Calculated properties

r²SCAN predicts that ordered SnAs0.2P0.8 (Immm) has an avg. Bader charge (Sn) of 0.89 e, an avg. Bader charge (As) of -0.75 e and an avg. Bader charge (P) of -0.92 e. r²SCAN+U predicts that Mn5Sb(PO4)6 (P1) has an avg. Bader charge (Mn) of 1.85 e, an avg. Bader charge (Sb) of 3.25 e, an avg. Bader charge (P) of 3.90 e and an avg. Bader charge (O) of -1.49 e. r²SCAN predicts that NaCaIrH6 (F-43m) has an avg. Bader charge (Na) of 0.85 e, an avg. Bader charge (Ca) of 1.55 e, an avg. Bader charge (Ir) of -0.07 e and an avg. Bader charge (H) of -0.39 e. r²SCAN predicts that Ca2Ir2ZnAl (Ibam) has an avg. Bader charge (Ca) of 1.35 e, an avg. Bader charge (Ir) of -2.45 e, an avg. Bader charge (Zn) of 0.26 e and an avg. Bader charge (Al) of 1.95 e.